MACE-MPA-0 (machine-learned potential) predicts that the (11-20) surface of AlHSiSr [P3m1, no. 156] (8.4 Å slab) has a surface energy of 0.93 J/m².

HSE06 hybrid DFT gives Cs₂Se₃SnTeZn [Cm, no. 8] a formation energy of -0.89 eV per atom.